DFT results

Calculations on Ca2Pd3Au in R-3m with PBEsol yield a phonon-limited resistivity at 300 K of 13.2 μΩ cm.